DFT results

Calculations on the (Nb_Zr–La_Zr) defect complex in m-zirconium(IV) oxide (charge -1, spin 1/2, about C1 symmetry, nucleus: Nb with 7 O at 1.98 to 2.29 Å, part of the defect and with the most spin) with PBEsol on HSE06 geometries (remark: transition-metal guests' couplings missed their lab check; the orbital term is left out, and may be large) yield an axial part (A∥ − A_iso)/2 of the niobium-93 hyperfine tensor of -84.0 MHz.
Calculations on Nb on Hf's site next to Sc on Hf's site in monoclinic HfO2 (space group P21/c) (charge -1, spin 1/2, about C1 symmetry, nucleus: Nb with 7 O at 1.96 to 2.28 Å, part of the defect and with the most spin) with DFT-HSE06 (remark: transition-metal guests' couplings missed their lab check; the orbital term is left out, and may be large) yield an axial part (A∥ − A_iso)/2 of the niobium-93 hyperfine tensor of 113 MHz.